DFT results

otherwise clean Ge(001)-2×1, reaction SiCl3* → SiCl2* + Cl* (decomposition of an adsorbed fragment; the group's Cl moves to a surface Ge atom that is bonded to its site, and its Si atom bonds to a surface Ge atom that is bonded to its site) at neighbouring atoms of two dimers in one row (Ge-SiCl3 and Ge-Cl), 2.56 nm² cell by r2SCAN+rVV10 (remark: a state with two lone dangling bonds may have a lower, spin-polarized form) → bond distance of the new Cl-Ge bond in the product state 2.21 Å, bond distance of the new Si-Ge bond in the product state 2.40 Å